{"compound": "Ag3PSe4", "space_group": "P-43m, #215", "method": "HSE06", "bulk elastic modulus [GPa]": 45}